DFT results

| Compound | Symmetry | Functional | Result |
|---|---|---|---|
| CrPdO2 delafossite | - | DFT (r2SCAN) | mean spins with what they induce (Cr) 2.85 μB |
| Pt4Pd3Ge | I4/mmm | DFT (r2SCAN) | width of hyperbolic range 0.00 eV; mean interband ε2 from 800 to 2500 nm 76 |